DFT results

Task: estimate the r2SCAN meta-GGA result for the neutral point defect V_{Ni} in AlCu5Ni2 [#55] (32-atom supercell).
Answer: mean outward shift of the defect site's first shell of neighbours -0.015 Å and largest shift of a host atom 0.059 Å

Task: estimate the DFT (PBEsol) result for the neutral point defect v_{Nb} (site 4 of 4) in VNb4C2N3 [#156] (40-atom supercell).
Answer: density of states within about 0.4 eV of the Fermi level 0.425 states/eV per atom

Task: estimate the HSE06 hybrid DFT result for the neutral point defect V_{Si} (site 3 of 4) in Si4C [#12] (30-atom supercell).
Answer: density of states within about 0.4 eV of the Fermi level 0.127 states/eV per atom

Q: What does SCAN+rVV10 give for Sc3Se [Pnma]?
A: The density of states within about 0.4 eV of the Fermi level is 0.931 states/eV per atom.

Task: estimate the HSE06 hybrid DFT result for the (1 0 1) surface plane of NbZr2Si2 [#127] (d_slab = 11.4 Å) (remark: doubtful: it includes the strain energy of another functional's geometry).
Answer: surface energy 2.6 J/m2

Task: estimate the MACE-MPA-0 (machine-learned potential) result for the neutral point defect Ga_{As} (site 1 of 3) in Ga6NP2As3 [#5] (pure-element reservoirs, 36-atom supercell).
Answer: formation energy 1.4 eV

Task: estimate the DFT-LDA result for KICl2 [#166].
Answer: calculated widest gap near the Fermi level 1.806 eV and calculated gap between filled and empty levels 1.806 eV

Q: What does DFT (PBEsol) give for ZnMg5 [#187]?
A: The volume is 21 Å³/atom.

Q: What does DFT (PBEsol) give for the (1 1 0) surface plane of SnNiRh2 [#225] (d_slab = 8.6 Å)?
A: The mean distance to the nearest neighbour is 2.594 Å, the distance between the film's outermost nuclei is 6.856 Å and the shortest distance between two atoms is 2.566 Å.

Task: estimate the DFT (PBEsol) result for ZnAu2Ca2 [#127].
Answer: volume 23 Å³/atom

Q: What does r2SCAN meta-GGA give for the neutral point defect Te_{Hf} in ZrHfCTe [#164] (32-atom supercell)?
A: The density of states within about 0.4 eV of the Fermi level is 0.271 states/eV per atom.

Q: What does r2SCAN meta-GGA give for the (1 1 0) surface plane of CoRu3WSi5 [#99] (d_slab = 4.1 Å)?
A: The mean distance to the nearest neighbour is 2.387 Å, the distance between the film's outermost nuclei is 2.228 Å and the shortest distance between two atoms is 2.320 Å.

Task: estimate the DFT (PBEsol) result for MoW6Ta5 [#71].
Answer: density of states within about 0.4 eV of the Fermi level 0.600 states/eV per atom, shear modulus (Hill average) 101.0 GPa, Young's modulus (Hill average) 269.5 GPa, Poisson's ratio (Hill average) 0.335, longitudinal speed of sound in a polycrystal 4.771 km/s and transverse speed of sound in a polycrystal 2.379 km/s

Q: What does r2SCAN meta-GGA give for the point defect Pt_{Ir} in CoIr2Ru3 [#164] (doped with 25% platinum)?
A: The density of states within about 0.4 eV of the Fermi level is 1.032 states/eV per atom, the spin polarisation near the Fermi level is -5.57 %, the net spin moment of the cell is 5.343 μB and the largest spin moment on one atom is 2.001 μB.

Q: What does WC give for the (1 1 0) surface plane of In2Ge [#225] (d_slab = 4.8 Å) (remark: doubtful: it includes the strain energy of another functional's geometry)?
A: The surface energy is 0.6 J/m2.

Task: estimate the r2SCAN+SOC result for a neutral Sc vacancy (5-fold site) in Sc8As3PTe3 [R-3m] (30-atom cell, from the pure elements) (remark: doubtful: it includes the strain energy of another functional's geometry).
Answer: formation energy 2.2 eV